Task: estimate the HISS result for a near-interface N vacancy complexed with 2 H atoms at Si3N4/Si(001) (within non-crystalline Si3N4, 0.3 Å from interface no. 1) (remark: one site in one model; one charge is only metastable; the passivant doesn't stay bonded at the defect; a nearby site is lower; a lower state of another sort isn't counted; includes a wider rearrangement of the stack; the same calculation in HSE06 missed its lab check).
Answer: transition level above valence band of Si (+1/0) 2.31 eV

Task: estimate the transition-state theory on ωB97M-V//r²SCAN+rVV10 result for the ligand transfer F* + TiCl4 → Cl* + TiFCl3, which hands Cl to a top Hf atom (originally bonded to 6 F; already with 2 Cl in place of as many F) on HfF4(100) (lateral cell area of 1.52 nm²) (remark: r2SCAN+rVV10 missed its lab check on barriers; a higher saddle may lie on the way; other bonds change too; the barrier may be largely the molecule's release from another site; the products lie above the transition state; the saddle may be that of another motion).
Answer: log10 of the rate of crossing the barrier in s⁻¹ (from the gas at 1 Torr, per free site, 150 °C) 3.0, log10 of the rate of crossing the barrier in s⁻¹ (from the gas at 1 Torr, per free site, 250 °C) 2.4, log10 of the rate of crossing the barrier in s⁻¹ (from the gas at 1 Torr, per free site, 350 °C) 2.0, log10 of the rate constant of crossing the barrier in s⁻¹ (from the adsorbed state, 150 °C) 4.2, log10 of the rate constant of crossing the barrier in s⁻¹ (from the adsorbed state, 250 °C) 5.8 and log10 of the rate constant of crossing the barrier in s⁻¹ (from the adsorbed state, 350 °C) 6.9

Task: estimate the r²SCAN+rVV10 result for the reaction AsH2C(CH3)3(g) → AsHC(CH3)3* + H* (dissociative adsorption; AsHC(CH3)3 goes to the Ge atom and H to the Sn atom) at the two atoms of one dimer (bare Ge and bare Sn) on clean germanium (001) surface with a 2×1 reconstruction (2.56 nm² slab cell).
Answer: As-Ge distance at the transition state (a bond that the reaction forms) 2.45 Å, H-Sn distance at the transition state (a bond that the reaction forms) 2.08 Å, As-H distance at the transition state (a bond that the reaction breaks) 1.76 Å and lower bound on the transition state's imaginary frequency 592 cm-1

Task: estimate the RPBE//rev-vdW-DF2 result for Ru(cyclo[CH2CHCHCHCHCH])(C6H6)* → Ru(C6H6)* + cyclo[CH2CHCHCHCHCH]* on the Al/Ru-terminated RuAl(110) surface (remark: an adsorbate's ring lies on the surface, and has nearly left its metal).
Answer: activation barrier from the adsorbed reactant 0.26 eV

Task: estimate the HSE result for a defect pair of a germanium atom occupying an yttrium lattice site and a calcium atom occupying an yttrium lattice site in C-type Y2O3 (charge +2, spin 1, on the Y site with 6 O at a mean 2.28 Å and the Y site with 6 O at a mean 2.28 Å, about C1 symmetry, nucleus: O with 4 Y at 2.20 to 2.36 Å, 2.76 Å from the atom with the most spin).
Answer: principal ¹⁷O hyperfine value (smallest in size) -1.02 MHz, principal ¹⁷O hyperfine value (middle in size) -1.08 MHz, principal ¹⁷O hyperfine value (largest in size) -18.0 MHz and core-polarization part of the isotropic ¹⁷O hyperfine coupling 4.77 MHz

Q: What does harmonic transition-state theory on optB88-vdW//rev-vdW-DF2 give for the reaction SiH2Cl2* → SiH2Cl* + Cl* on Co/Si-terminated CoSi(100) precovered with 3.2 Me-amd per nm² (1.56 nm² cell, Me-amd: N,N'-dimethylacetamidinate) (remark: the same calculation in rev-vdW-DF2 missed its lab check on clean surfaces' barriers; the layer rearranges into a lower form than its reference; the layer has a lower arrangement that the search missed)?
A: The log10 of the backward rate constant in s⁻¹ (300 °C, per site at unit coverages) is 0.8.

Q: What does rev-vdW-DF2 give for F diffusion from a deeper to a shallower site at Co/Si-terminated CoSi2(110) (most weakly bound atom of a 4.9 atoms/nm² F adlayer (4 per cell), the rest remaining adsorbed, from its most stable site at a depth of 2.15–4.3 Å to its most stable subsurface site within 2.15 Å of the surface) (remark: not checked against measurements; metastable, as a structure with another adatom moved lies lower)?
A: The overall barrier (without zero-point energy) is 0.78 eV, the zero-point correction to the barrier is -0.02 eV and the rate prefactor (300 °C) is 6e+12 s⁻¹.

Q: What does HSE06 on r²SCAN geometries give for an O atom (bonded to 3 In and 1 Zn at 1.98 to 2.27 Å) in amorphous In-Zn oxide (In:Zn = 1:1) (defect-free, quenched sample 7) (remark: such values missed their lab check; a learned potential made the glass)?
A: The quadrupole coupling C_Q of ¹⁷O is -2.65 MHz.